Simulation summary

We ran PBEsol on trigonal Hf1 Mo1 N2 (P-3m1) and found that its mean Fermi speed is 3.869 10⁵ m/s. We ran PBEsol on AlB2-type tantalum diboride (at 6 GPa) and found that its N(E) within ~0.2 eV of E_F is 0.325 states/eV per atom and its mean Fermi speed is 9.005 10⁵ m/s. When TaTi3Si2Ge2 (Pmmm) (+3% uniaxial strain along [010]) is calculated with PBE, the volume per atom is 16.0 Å^3/atom. We ran PBEsol on a 2D slab of Fe1 Se2 Te2 V1 and found that its mean NN distance is 2.447 Å, its distance between the outermost atomic planes is 3.385 Å, its length of lattice vector a is 3.398 Å, its lattice constant b is 5.669 Å and its average distance from the Se site to its 3 nearest neighbors is 2.420 Å. We ran PBEsol on orthorhombic niobium pentoxide (Nb2O5) (Cmmm) and found that its calculated bandgap is 1.51 eV. In the lab, Nb2O5 (phase not stated) shows a band gap of 3.4 eV (approximate). We ran r2SCAN on rhombohedral As1 In2 N1 (R3m) and found that its volume per atom is 21.5 Å^3/atom. We ran r2SCAN on trigonal S1 Se1 Zn2 (P3m1) and found that its directionally averaged hole effective mass (harmonic mean) is 0.400 m₀. When alpha-Ti (P63/mmc) (+1.6% biaxial strain in the (0001) plane) is calculated with PBEsol (remark: without LO-TO splitting), the highest-frequency Γ mode without LO–TO splitting is 211 cm-1. We ran PBEsol on collapsed tetragonal Ca122 (-2.4% biaxial strain in the (110) plane) and found that its volume per atom is 15.3 Å^3/atom. When tetragonal strontium zinc oxide (SrZnO2) (P4/mmm) is calculated with MACE-MPA-0 (machine-learned potential) (remark: without LO-TO splitting), the highest-frequency Γ mode without LO–TO splitting is 454 cm-1. We ran PBE0@PBE on orthorhombic Mg3 S1 Se2 (Imm2) and found that its calculated direct band gap is 4.409 eV. We ran MACE-MPA-0+D3(BJ) (machine-learned potential) on MgSn5O6 (P4mm) (-1.2% biaxial strain in the (001) plane) and found that its E_strain is 2.428 meV/atom and its average in-plane normal stress (+ tensile, − compressive) is -1.847 GPa. When Pb2CuTeO6 (I4/m) (-1% biaxial strain in the (001) plane) is calculated with PBE+U, the electron effective mass m* is 1.69 m₀. When Ge2Sb2Te5 (Cm) is calculated with PET-MAD-S 1.6 (machine-learned potential), the volume per atom is 31.9 Å^3/atom. When Hf3TiS8 (I-42m) is calculated with PBEsol, the volume per atom is 19.6 Å^3/atom. We ran LDA on cubic Al1 Cu1 (Pm-3m) (at 6 GPa) and found that its N(E) within ~0.2 eV of E_F is 0.316 states/eV per atom.